Simulation summary

Hf2CuAl (space group #156) by r²SCAN => V/N 18.3 Å3/atom
Ga2CS (space group #160), under uniaxial strain of -2% in the [0001] direction by AM05 => V/N 15.9 Å3/atom